First-principles data

oxygen interstitial in a-Ga2O3, mean over 9 sites with 3 Ga around the defect's anion; hybrid DFT (HSE06) (remark: a learned potential made the glass; not checked against measurements; a lower hop is often missed); lowest single-hop barrier (charge -2, the spare oxide ion moves on): 1.05 eV
an interstitial N2 molecule in amorphous In-Ga oxide (In:Ga = 1:2), mean over sites beside voids; hybrid DFT (HSE06) (remark: a learned potential made the glass; not checked against measurements; a lower hop is often missed; one hop doesn't show how mobile it is); lowest activation barrier ΔE‡ for single-step N2 migration (charge 0): 1.71 eV
fluorine substituting for oxygen in amorphous gallium zinc oxide with Ga:Zn = 1:1, mean over 5 sites with 1 Ga + 1 Zn around the defect's anion; hybrid DFT (HSE06) (remark: a learned potential made the glass; not checked against measurements; a lower hop is often missed; one hop doesn't show how mobile it is); minimum single-hop activation energy for F migration, q = +1: 1.54 eV
interstitial H in amorphous In-Si-Zn oxide (In:Si:Zn = 3:1:2), mean over sites; hybrid DFT (HSE06) (remark: a learned potential made the glass; not checked against measurements; in r2SCAN it would probably ionise first at some sites; a larger cell would probably lower r2SCAN's barrier at some sites); lowest Eb, metal-bound H → OH, single hop, charge -1: 1.04 eV
interstitial Cl in amorphous In-Ga-Zn oxide (In:Ga:Zn = 2:2:1), mean over sites; HISS (remark: a learned potential made the glass; not checked against measurements; a lower hop is often missed; one hop doesn't show how mobile it is); minimum single-hop activation energy for Cl migration, q = -1: 1.48 eV
hydrogen interstitial (H_i) in amorphous In-Sn oxide with In:Sn = 9:1, site-averaged; HSE06 (relaxed in HSE06) (remark: a learned potential made the glass; not checked against measurements); minimum one-hop energy barrier, proton to another O atom, q = +1: 0.60 eV
H_i defect in amorphous In-Ga-Sn oxide, cation ratio In:Ga:Sn = 1:1:1, site-averaged; DFT (r2SCAN) (remark: a learned potential made the glass; not checked against measurements); minimum one-hop energy barrier, proton to another O atom, q = +1: 0.75 eV
interstitial Cl in amorphous InGaZnO4 of low density (5.53 g/cm³), mean over sites; DFT (r2SCAN) (remark: a learned potential made the glass; not checked against measurements; a lower hop is often missed; one hop doesn't show how mobile it is); minimum single-hop activation energy for Cl migration, q = -1: 0.95 eV
two H at a single O vacancy site in amorphous Ga Zn oxide with Ga and Zn in the atomic ratio 1:5, site-averaged; HISS (remark: a learned potential made the glass; not checked against measurements); lowest saddle-point energy relative to the initial site for one H hop between metals, q = 0: 0.88 eV; minimum activation barrier for one-step conversion of two M–H bonds to one M–H bond and one O–H bond at charge 0: 2.02 eV; lowest energy barrier for two metal-bonded hydrogen atoms to combine into H2 in a single hop (charge state 0): 2.42 eV
fluorine substituting for oxygen in amorphous gallium zinc oxide with Ga:Zn = 5:1, site-averaged; DD-PBE0 (remark: a learned potential made the glass; not checked against measurements; a lower hop is often missed; one hop doesn't show how mobile it is); minimum single-hop activation energy for F migration, q = +1: 1.31 eV
O-vacancy defect in an a-Sn-Zn-O film composition of Sn:Zn = 2:1 (atomic), site-averaged; DD-PBE0 (remark: a learned potential made the glass; not checked against measurements; only 4 of 12 sites gave a value; in r2SCAN it would probably ionise first at most sites; a larger cell would probably lower r2SCAN's barrier at most sites); lowest single-hop vacancy migration barrier, charge 0: 2.45 eV
Cl on O's site in amorphous In-Ga-Zn oxide (In:Ga:Zn = 4:2:3), mean over sites; hybrid DFT (HSE06) (remark: a learned potential made the glass; not checked against measurements; a lower hop is often missed; one hop doesn't show how mobile it is); minimum single-hop activation energy for Cl migration, q = +1: 1.54 eV